DFT results

Q: What does r2SCAN+SOC give for CuHg2TlTe4 (space group Cm)?
A: The volume is 33.1 Å³/atom.

Q: What does optPBE-vdW give for the Ta-Pd compound Ta3Pd (space group #223)?
A: The volume is 17.6 Å³/atom.

Task: estimate the r2SCAN+SOC result for the barium titanium nitride BaTiN2 (space group #122) (at 5 GPa).
Answer: volume 16.3 Å³/atom

Q: What does r2SCAN+D3(BJ) give for CdHe2TiF6 (space group Fm-3m)?
A: The volume is 13.6 Å³/atom.